## LiAlO2 (space group #129)
r2SCAN meta-GGA results
bulk modulus B: 151 GPa

## HoIrSi (space group #62)
DFT (PBE) results
enthalpy of formation: -1.07 eV per atom

## BeAl2SeS3 (space group #62)
r²SCANh results
average volume per atom: 19.7 Å3/atom

## YPd2Cd (space group #225)
r2SCAN meta-GGA results
enthalpy of formation: -0.75 eV per atom